Simulation summary

MgPtIn (#216) by MS-PBEl -> electronic density of states near the Fermi level (within about 0.4 eV) 0.427 states/eV per atom
HfNbSeTe₃ (#6) by vdW-DF-C09 -> electronic density of states near the Fermi level (within about 0.4 eV) 0.513 states/eV per atom
TaWMo₅ (#107), Ti_Mo center (site 1 of 5), 1 out of 25 by GGA-PBEsol -> electronic density of states near the Fermi level (within about 0.4 eV) 0.521 states/eV per atom
ZrTiTe4 (P2/m) by optB88-vdW -> electronic density of states near the Fermi level (within about 0.4 eV) 0.476 states/eV per atom